Simulation summary

compound, symmetry, method, "κL along the highest-κL direction (HSE06, 300 K) [W/mK]"
hexagonal RhAlO3, No. 194, hybrid DFT (HSE06), 111.62